{"compound": "alpha-Al2O3", "space_group": "R-3c", "system": "interstitial Co, charge 0, spin 1/2, about C1 symmetry, nucleus: Al with 5 O at 1.83 to 1.99 Å, 2.38 Å from the atom with the most spin", "method": "DD-PBE0 on HSE06 geometries", "remark": "this charge is never the stable one", "quadrupole coupling eQVzz/h of ²⁷Al [MHz]": 5.00, "net spin on the atom (in its Voronoi cell) [electrons]": -0.016}
{"compound": "wurtzite AlN", "system": "germanium–lithium defect pair (Ge_{Al}–Li_{Al}), charge 0, spin 1/2, about Cs symmetry, nucleus: Al with 4 N at 1.89 to 1.90 Å, 2.82 Å from the atom with the most spin", "method": "HSE06", "quadrupole coupling eQVzz/h of ²⁷Al [MHz]": 1.70, "field-gradient asymmetry η": 0.02, "net spin on the atom (in its Voronoi cell) [electrons]": -0.003, "net s spin on the atom (in its PAW sphere) [electrons]": 0.001, "net p spin on the atom (in its PAW sphere) [electrons]": -0.002, "net d spin on the atom (in its PAW sphere) [electrons]": -0.001}